AuMo2Ti (P4/mmm) by DFT-r2SCAN (remark: the magnetic order is undecided) => site magnetic moment (max.) 0.58 μ_B, spontaneous magnetization 0.00 T, modulus of the electron spin polarization P(EF) 0.00 %, min(E_non-FM) − EFM 0.0 meV per magnetic atom
α-PbO2-type GeO2 (Pbcn) by DFT-HSE06 => calculated smallest direct band-gap energy Eg,dir 3.89 eV, calculated band-gap energy (incl. SOC) 3.89 eV; vs lab value: GeO2 (rutile, P42/mnm): band gap 4.68 eV, optical gap 5.35 eV (direct-allowed transition)
NdP2S7Tl (100) (P21/c) by r2SCAN+rVV10 => specific surface energy 0.2 J m⁻²
CuLaSi (P63/mmc) by DFT-r2SCAN => calculated density 5.93 g/cm3, decomposition energy (negative if stable) -41 meV per atom, cohesion energy 4.83 eV atom⁻¹, electronic DOS g(EF) 0.29 per eV per atom
Ba2In2O5 (Pbam) by DFT-r2SCAN => magnetization M 0.0 Bohr magnetons per atom
CaLaMgO6Sb (Pc) by DFT-r2SCAN => calculated density 5.68 g/cm3, cohesion energy 5.60 eV atom⁻¹
BiErS3 (Pnma) by r2SCAN+rVV10 => mean atomic volume 23 A^3/atom
D03 TaW3 (110) by DFT-r2SCAN => work function Φ 4.8 eV